Simulation summary

ReSSe [C2/m]
functional: r2SCAN+rVV10
mean bond length between the Re site and its 6 nearest neighbours: 2.469 Å